crystal; functional; remark; constant-volume specific heat (harmonic approximation, 500 K) [J/g·K]; constant-volume specific heat (harmonic approximation, 600 K) [J/g·K]
amorphous Ge48In13Se27Te12; r²SCAN+rVV10; a learned potential made the glass; 0.284; 0.285